PBEsol run on non-crystalline Ta45C30N25, melt-and-quench method (remark: some light atoms bonded to each other; a learned potential made the glass) finished: typical N–N NN distance = 2.70 angstrom, typical nearest-neighbor distance d_NN from N sites to C atoms = 2.76 angstrom, typical nearest-neighbor distance d_NN from N sites to Ta atoms = 2.03 angstrom, typical C–C NN distance = 2.63 angstrom, typical nearest-neighbor distance d_NN from C sites to Ta atoms = 2.11 angstrom, typical Ta–Ta NN distance = 2.92 angstrom
PBEsol run on non-crystalline Ta54Ti36N10, melt-and-quench method (remark: a learned potential made the glass) finished: typical N–N NN distance = 3.66 angstrom, typical nearest-neighbor distance d_NN from N sites to Ti atoms = 2.04 angstrom, typical nearest-neighbor distance d_NN from N sites to Ta atoms = 2.11 angstrom, typical Ti–Ti NN distance = 2.73 angstrom, typical nearest-neighbor distance d_NN from Ti sites to Ta atoms = 2.70 angstrom, typical Ta–Ta NN distance = 2.74 angstrom
PBEsol run on amorphous Ti45C30N25, melt-quenched (remark: some light atoms bonded to each other; a learned potential made the glass) finished: typical N–N NN distance = 2.73 angstrom, typical nearest-neighbor distance d_NN from N sites to C atoms = 2.79 angstrom, typical nearest-neighbor distance d_NN from N sites to Ti atoms = 1.97 angstrom, typical C–C NN distance = 1.43 angstrom, typical nearest-neighbor distance d_NN from C sites to Ti atoms = 2.08 angstrom, typical Ti–Ti NN distance = 2.79 angstrom